formula, symmetry, case, functional, result
Ga5AgS8, "P-42m, No. 111", temp. 600 K, r2SCAN meta-GGA, median group velocity v_g of the heat carriers in the direction of maximum thermal conductivity 1.5 km s⁻¹; median relaxation time of heat-carrying phonons along the highest-κ direction 4.5 ps
FeTlBr3, "Pnma, No. 62", temp. 300 K, r²SCAN+U+rVV10, κ-weighted median phonon group velocity for transport along the least conductive direction 1.2 km s⁻¹; median relaxation time τ of the heat carriers in the most thermally resistive direction 10 ps
WCuO3F2, "P2_1/m, No. 11", temp. 300 K, r2SCAN meta-GGA, κ-weighted median phonon group velocity for transport along the least conductive direction 1.5 km s⁻¹; median relaxation time τ of the heat carriers in the most thermally resistive direction 2.7 ps
Ba2OI2, "Ibam, No. 72", temp. 300 K, r²SCAN+rVV10, κ-weighted median phonon group velocity for transport along the least conductive direction 1.0 km s⁻¹; median relaxation time τ of the heat carriers in the most thermally resistive direction 5.5 ps
MnAsS4, C2/m, at 300 K, r²SCAN+rVV10, κ-weighted median phonon group velocity for transport along the least conductive direction 1.7 km s⁻¹; median relaxation time τ of the heat carriers in the most thermally resistive direction 62 ps
AlOCl, "Pca2_1, No. 29", temp. 300 K, r²SCAN+rVV10, median group velocity v_g of the heat carriers in the direction of maximum thermal conductivity 3.3 km s⁻¹; median relaxation time of heat-carrying phonons along the highest-κ direction 2.5 ps
Ni3Rb2S4, "Fmmm, No. 69", temp. 300 K, r2SCAN meta-GGA, median group velocity v_g of the heat carriers in the direction of maximum thermal conductivity 1.8 km s⁻¹; median relaxation time of heat-carrying phonons along the highest-κ direction 6.4 ps
ZrSeS, P21/m, at 600 K, r²SCAN+rVV10, κ-weighted median phonon group velocity for transport along the least conductive direction 1.6 km s⁻¹; median relaxation time τ of the heat carriers in the most thermally resistive direction 28 ps
IrSF, "R3m, No. 160", temp. 600 K, r²SCAN+rVV10, median group velocity v_g of the heat carriers in the direction of maximum thermal conductivity 2.5 km s⁻¹; median relaxation time of heat-carrying phonons along the highest-κ direction 12 ps
PtSnSe4, C2/m, at 600 K, r²SCAN+rVV10, κ-weighted median phonon group velocity for transport along the least conductive direction 1.1 km s⁻¹; median relaxation time τ of the heat carriers in the most thermally resistive direction 44 ps
CuCaO2, "Cmcm, No. 63", temp. 300 K, r2SCAN meta-GGA, κ-weighted median phonon group velocity for transport along the least conductive direction 2.3 km s⁻¹; median relaxation time τ of the heat carriers in the most thermally resistive direction 3.6 ps
PtCuTeO6, "C2/c, No. 15", temp. 600 K, r2SCAN meta-GGA, κ-weighted median phonon group velocity for transport along the least conductive direction 1.3 km s⁻¹; median relaxation time τ of the heat carriers in the most thermally resistive direction 6.1 ps
BaBiO4B, "Pnma, No. 62", temp. 600 K, r2SCAN meta-GGA, median group velocity v_g of the heat carriers in the direction of maximum thermal conductivity 1.6 km s⁻¹; median relaxation time of heat-carrying phonons along the highest-κ direction 3.4 ps
GaCa2SbSe5, "Cmc2_1, No. 36", temp. 300 K, r²SCAN+rVV10, median group velocity v_g of the heat carriers in the direction of maximum thermal conductivity 1.3 km s⁻¹; median relaxation time of heat-carrying phonons along the highest-κ direction 3.0 ps
AlScSe3, "Pnma, No. 62", temp. 300 K, r²SCAN+rVV10, κ-weighted median phonon group velocity for transport along the least conductive direction 1.6 km s⁻¹; median relaxation time τ of the heat carriers in the most thermally resistive direction 80 ps
CrMoSe2S2, P-6m2, at 300 K, r²SCAN+rVV10, median group velocity v_g of the heat carriers in the direction of maximum thermal conductivity 2.7 km s⁻¹; median relaxation time of heat-carrying phonons along the highest-κ direction 31 ps
RbEuSiS4, P212121, at 300 K, r²SCAN+rVV10, κ-weighted median phonon group velocity for transport along the least conductive direction 1.2 km s⁻¹; median relaxation time τ of the heat carriers in the most thermally resistive direction 14 ps
GaInCu2O4, "P-3m1, No. 164", temp. 300 K, r2SCAN meta-GGA, median group velocity v_g of the heat carriers in the direction of maximum thermal conductivity 3.4 km s⁻¹; median relaxation time of heat-carrying phonons along the highest-κ direction 23 ps
LaCrSe3, Pnma, at 300 K, r2SCAN meta-GGA, κ-weighted median phonon group velocity for transport along the least conductive direction 1.9 km s⁻¹; median relaxation time τ of the heat carriers in the most thermally resistive direction 12 ps
GeP2, "Pbam, No. 55", temp. 300 K, r²SCAN+rVV10, κ-weighted median phonon group velocity for transport along the least conductive direction 0.92 km s⁻¹; median relaxation time τ of the heat carriers in the most thermally resistive direction 47 ps
InIrSe3, C2/m, at 600 K, r2SCAN meta-GGA, median group velocity v_g of the heat carriers in the direction of maximum thermal conductivity 1.7 km s⁻¹; median relaxation time of heat-carrying phonons along the highest-κ direction 27 ps
MgB2O4, "C2/c, No. 15", temp. 300 K, r2SCAN meta-GGA, κ-weighted median phonon group velocity for transport along the least conductive direction 3.5 km s⁻¹; median relaxation time τ of the heat carriers in the most thermally resistive direction 6.1 ps
Sr2OI2, Ibam, at 300 K, r²SCAN+rVV10, median group velocity v_g of the heat carriers in the direction of maximum thermal conductivity 1.6 km s⁻¹; median relaxation time of heat-carrying phonons along the highest-κ direction 2.0 ps
Na2Fe2OSe2, I4/mmm, at 300 K, r2SCAN meta-GGA, median group velocity v_g of the heat carriers in the direction of maximum thermal conductivity 2.1 km s⁻¹; median relaxation time of heat-carrying phonons along the highest-κ direction 5.9 ps
CuBaP2O7, "P-1, No. 2", temp. 600 K, r2SCAN meta-GGA, κ-weighted median phonon group velocity for transport along the least conductive direction 1.7 km s⁻¹; median relaxation time τ of the heat carriers in the most thermally resistive direction 4.3 ps
γ-MnO(OH), P21/c, at 600 K, r²SCAN+U, median group velocity v_g of the heat carriers in the direction of maximum thermal conductivity 3.8 km s⁻¹; median relaxation time of heat-carrying phonons along the highest-κ direction 2.9 ps
MoO2, R3m, at 600 K, r²SCAN+U+rVV10, median group velocity v_g of the heat carriers in the direction of maximum thermal conductivity 4.3 km s⁻¹; median relaxation time of heat-carrying phonons along the highest-κ direction 8.7 ps
Mg2Pt3O8, C2/m, at 600 K, r2SCAN meta-GGA, median group velocity v_g of the heat carriers in the direction of maximum thermal conductivity 2.6 km s⁻¹; median relaxation time of heat-carrying phonons along the highest-κ direction 14 ps
Bi2CaO6, "P-31m, No. 162", temp. 600 K, r2SCAN meta-GGA, κ-weighted median phonon group velocity for transport along the least conductive direction 1.3 km s⁻¹; median relaxation time τ of the heat carriers in the most thermally resistive direction 5.6 ps
Mn5O9F, "P1, No. 1", temp. 600 K, r²SCAN+U+rVV10, median group velocity v_g of the heat carriers in the direction of maximum thermal conductivity 4.0 km s⁻¹; median relaxation time of heat-carrying phonons along the highest-κ direction 5.1 ps
Nb3SBr7, P3m1, at 600 K, r²SCAN+rVV10, κ-weighted median phonon group velocity for transport along the least conductive direction 1.4 km s⁻¹; median relaxation time τ of the heat carriers in the most thermally resistive direction 18 ps
Sc2S3, "P-3m1, No. 164", temp. 600 K, r²SCAN+rVV10, median group velocity v_g of the heat carriers in the direction of maximum thermal conductivity 2.7 km s⁻¹; median relaxation time of heat-carrying phonons along the highest-κ direction 3.7 ps